First-principles data

## La3FeGaS7 (space group #173)
DFT-r2SCAN results
maximum magnon velocity: 19 km/s
minimum spin-wave velocity: 0.68 km/s

## V3Mn (space group R-3m)
DFT-r2SCAN results
mean atomic spin moment of manganese including its induced spin density: 1.64 μB

## AcPdTeO6 (space group #163)
r²SCAN shifted to the HSE06 gap results
direct optical absorption onset E_onset at 10 μm⁻¹: 2.71 eV

## copper selenate (CuSeO4) (space group #2), temp. 300 K
DFT-r2SCAN results
percentage contribution of four-phonon processes to the scattering of heat-carrying phonons: 14
wave-like tunneling share of κL in percent: 8